Q: What does PET-OMAD-S (machine-learned potential) give for ordered Al0.25Ga0.75P (P-43m) (+3% biaxial strain in the (001) plane)?
A: The lowest zone-centre optic mode frequency (negative when imaginary) is 93.37 1/cm.

Task: estimate the MACE-MPA-0 (machine-learned potential) result for ordered MgS0.5Se0.5 (P-4m2).
Answer: lowest zone-centre optic mode frequency (negative when imaginary) 102.4 1/cm

Q: What does GGA-PBEsol give for Sr2HfTiO6 (I4/m)?
A: The lowest zone-centre optic mode frequency (negative when imaginary) is -28.18 1/cm.

Q: What does GGA-PBEsol give for perite PbBiO2Cl (-1% biaxial strain in the (100) plane)?
A: The lowest zone-centre optic mode frequency (negative when imaginary) is 70.13 1/cm, the relative permittivity εr (electronic contribution, averaged over directions) is 6.047 and the long-wavelength refractive index n∞ averaged over polarisation directions is 2.459.

Q: What does GFN1-xTB (tight binding) give for Ga3PAs2 (P3m1) (+1% biaxial strain in the (0001) plane)?
A: The lowest zone-centre optic mode frequency (negative when imaginary) is 46.86 1/cm.

Q: What does GGA-PBEsol give for a free-standing 2D crystal of BiSbSe2Te?
A: The lowest zone-centre optic mode frequency (negative when imaginary) is 47.34 1/cm.

Q: What does LDA give for YScTa2O8 (C2)?
A: The lowest zone-centre optic mode frequency (negative when imaginary) is 120.0 1/cm.

Task: estimate the PET-OMat-S (machine-learned potential) result for HfRuCrN3 (I4mm).
Answer: lowest zone-centre optic mode frequency (negative when imaginary) -190.9 1/cm

Task: estimate the PBE+D3(BJ) result for 1T-TaS2 (P-3m1) (-0.5% uniaxial strain along [1-100]).
Answer: lowest zone-centre optic mode frequency (negative when imaginary) 228.8 1/cm

Task: estimate the MACE-MPA-0 (machine-learned potential) result for CdCo3O4 (Pm) (remark: not the ground state).
Answer: lowest zone-centre optic mode frequency (negative when imaginary) 68.66 1/cm

Task: estimate the PET-OMat-S+D3(BJ) (machine-learned potential) result for MoSeTe (R3m) (-1.2% biaxial strain in the (0001) plane).
Answer: lowest zone-centre optic mode frequency (negative when imaginary) 139.6 1/cm

Q: What does PET-OMat-S (machine-learned potential) give for ordered Hf0.5Ti0.5Si (Pmmm)?
A: The lowest zone-centre optic mode frequency (negative when imaginary) is -58.99 1/cm.